Computed values

otherwise bare Si$_{0.25}$Ge$_{0.75}$(001)-2×1 surface, biaxially strained by −3.0% to match the in-plane lattice of Si, reaction Cl* + H* → HCl(g) (recombinative desorption) at the two atoms of one dimer (Si-Cl and Si-H), 2.36 nm² cell by rev-vdW-DF2//r2SCAN+rVV10 (remark: r2SCAN+rVV10 missed its lab check on barriers; one random arrangement of the alloy; the saddle may be that of another motion) → ΔE‡ 2.25 eV, reverse barrier relative to an intermediate state 1.07 eV, overall barrier height, largest energy difference between any state and a later, higher one, counting desorption 2.52 eV
amorphous Si$_3$N$_4$ (NH$_2$: 4.3 nm⁻², NH: 4.3 nm⁻²), surface N atom (bonded to 3 Si; 3.6 Å below the adsorbate-free surface's top heavy atom) beside reacted MeSO3H (split into CH3O3S (on Si) and H (on N)), coverage 0.86 per nm² by r2SCAN ΔSCF on r2SCAN+rVV10 geometries (remark: its lab check passed, but had no case like this; one small patch, and a learned potential made the glass; the surface is metastable, as it has a lower form; other products may be lower) → nitrogen 1s ionisation energy referred to the adsorbate-free surface's vacuum level after calibration against a single measured line 401.18 eV, XPS chemical shift of N 1s from the substrate component 0.16 eV, ΔBE_initial(N 1s) vs. substrate peak 0.37 eV, N 1s core-level shift from the substrate line (final-state part only) -0.21 eV
freestanding (001)-oriented HfO$_2$ thin film 6 cation layers thick, cut from the ferroelectric orthorhombic Pca2_1 phase, polar axis c, with 1 × (O replaced by NH) on each face per 26 Å² cell, faces named by its polarization as cut by r2SCAN+rVV10 (remark: not checked against measurements; the film left that phase as it relaxed, and what it became depends on the search) → excess stress per surface in the direction of the 5.01 Å cell edge (positive values tensile) -0.42 N/m, surface excess stress per side of the slab, at right angles to the 5.01 Å cell axis (negative if compressive) 6.08 N/m, per-face excess shear stress magnitude along the 5.01 Å cell vector 5.34 N/m
low quartz (silicon dioxide), Sn$_{Si}$–V$_{O}$ complex, charge +1, spin 1/2, about C1 symmetry, nucleus: Si with 4 O at 1.60 to 1.62 Å, 3.31 Å from the atom with the most spin by r2SCAN on HSE06 geometries (remark: this charge is never the stable one) → spin density integrated over the atom's Voronoi cell 0.007 electrons
clean α-Al$_2$O$_3$(0001), I atom (in I3Si; bonded to Si) of reacted SiI4 (split into I3Si (on Al and O) and I (on Al)), coverage 0.73 per nm² by r2SCAN ΔSCF on r2SCAN+rVV10 geometries (remark: not checked against measurements; other products may be lower) → I 3d5/2 core-electron binding energy shift (ΔCEBE) relative to I bound to Si in an isolated SiI$_4$ molecule -0.76 eV, initial-state contribution to the I 3d5/2 core-level shift relative to I bonded to Si in gas-phase SiI$_4$ -0.12 eV, screening term in ΔE$_B$(I 3d5/2) relative to Si-bound I in SiI$_4$(g) -0.64 eV
amorphous In-Ga-Zn-O (In:Ga:Zn = 1:4:1), O atom (bonded to 1 In and 3 Ga; 2.82 Å from the defect) at interstitial H (charge -1; as H on metal; nearest metals Ga at 1.6 Å, Ga at 2.2 Å, Ga at 3.2 Å, Ga at 3.3 Å and In at 3.4 Å) by DFT-r2SCAN (remark: not checked against measurements; a learned potential made the glass; usually not the lowest form at this charge; includes a lasting rearrangement of the glass; without the cell's charged background, about 0.2 eV higher per unit of positive charge; with the core hole its sign may differ) → initial-state oxygen 1s core-electron binding energy minus its mean value in the film without defects 0.58 eV, initial-state oxygen 1s core-electron binding energy minus that of the same atom without the defect -0.08 eV
NaAuIn2 (Cmcm), r2SCAN structure, axes a < c < b by r2SCAN + Boltzmann transport with a constant mean free path (remark: not checked against measurements) → orbital magnetoresistance with the field perpendicular to the current (three-axis average, field × mean free path = 100 T nm) 2.8 %, orbital magnetoresistance with the field perpendicular to the current (three-axis average, field × mean free path = 1000 T nm) 57 %, longitudinal orbital MR (three-axis average, field × mean free path = 100 T nm) 1.4 %, longitudinal orbital MR (three-axis average, field × mean free path = 1000 T nm) 28 %
underdense amorphous InGaZnO$_4$ of density 5.24 g/cm³, O atom (neighbours Zn at 1.97 Å (which has 4 O), Zn at 1.99 Å (4 O), In at 2.15 Å (4 O), In at 2.20 Å (6 O); 2.56 Å from the defect) at an O vacancy holding one H (charge +1; as H on metal; the missing O was bonded to 2 In and 1 Zn; nearest metals In at 2.0 Å, In at 2.1 Å, Zn at 2.2 Å, Zn at 3.1 Å and Ga at 3.2 Å) by LAK ΔSCF on r2SCAN geometries (remark: not checked against measurements; a learned potential made the glass; without the cell's charged background, about 0.2 eV higher per unit of positive charge) → O 1s BE shift vs. mean O BE of the defect-free film 0.08 eV
solid Y(C12H19N2)(C5H5)2 (C12H19N2 has SMILES CC(C)[N-]C(NC(C)C)=C1C=CC=C1), molecular crystal, space group P21/c, 4 formula units per primitive cell by r2SCAN+rVV10//rev-vdW-DF2 (remark: the same calculation in rev-vdW-DF2 missed its lab check on differences between like compounds) → static sublimation energy without vibrational contributions 153.5 kJ mol⁻¹, estimated sublimation enthalpy ΔH$_{sub}$ at 298 K (static ΔE$_{sub}$ − 2RT) 148.6 kJ mol⁻¹
F at the Rh(111)‖3C-SiC(111) coincidence interface, SiC being Si-terminated, one solute atom per 0.75 nm², matched at 4:3 surface cells, rotated by 30°, SiC strained by 0.7% and 0.7% by DFT-PBEsol (remark: not checked against measurements; an idealized interface, with no sites tried inside the SiC) → minimum segregation energy over all sites, relative to a substitutional site in bulk Rh (negative if bound) -2.12 eV
unmodified nickel (111), ordered monolayer of the thiol C4H10S (R-SH → RS* + ½ H2, R = butyl), 3.85 molecules per nm², 1 per cell by optB88-vdW on rev-vdW-DF2 geometries (remark: not checked against measurements; uncertain by about 0.2 μB) → adsorbate-induced shift in the spin moment of the FM slab -0.4 μB per molecule
a Se vacancy with added F near the interface of amorphous HfO2 on monolayer WSe2, 1.6 Å into the monolayer WSe2 from interface 1 by HISS (remark: one site in one model; includes a wider rearrangement of the stack; its depth differs with its charge; not checked against measurements) → passivation reaction energy (negative if exothermic) exchanging atoms with F2 molecules (Fermi level at mid-gap of monolayer WSe2) -4.50 eV, passivation reaction energy (negative if exothermic) from HF, releasing 1/2 H2 (Fermi level at mid-gap of monolayer WSe2) -1.46 eV
amorphous In-Ga-Zn oxide (In:Ga:Zn = 2:1:2), O atom (bonded to 1 In, 1 Ga and 2 Zn; 3.05 Å from the defect) at interstitial H (charge +1; as a hydroxyl; nearest metals Zn at 2.5 Å, Zn at 2.5 Å, Zn at 2.5 Å, In at 2.6 Å and In at 2.7 Å) by LAK on r2SCAN geometries (remark: such values missed their lab check; a learned potential made the glass; the structure isn't a minimum in HSE06) → oxygen-17 quadrupolar coupling C_Q -1.70 MHz
dissociative electron attachment to gas-phase AsHCl$_2$ yielding H⁻ and AsCl$_2$ by B2GP-PLYP-D3(BJ)//ωB97X-D3(BJ) (remark: not checked against measurements) → thermodynamic threshold energy at 0 K 2.16 eV
F⁻ attack on a SiF$_3$-GeH$_3$ cluster representing SiGe with Si–Ge bond rupture in aqueous medium, 3 further explicit waters, etchant at 1 mol/L, associative path by PBE0-D3(BJ)/SMD//B3LYP-D4 (remark: this method missed its lab check; the change with temperature is unreliable; ωB97M-V's barriers for Ge and SiGe are far above those from measured etch rates) → log10 of the pseudo-first-order Eyring rate constant per bond in s⁻¹ at 80 °C and 1 mol/L etchant 4.3
SiHBr adsorbed on Mo(110) by rev-vdW-DF2 (remark: some starts fell apart, so it may be short-lived) → net QTAIM charge on the adsorbate -0.49 e, Δφ on adsorption at 1.12 nm² per adsorbate 0.20 eV, maximum harmonic vibrational wavenumber of the adsorbate 1522 cm^-1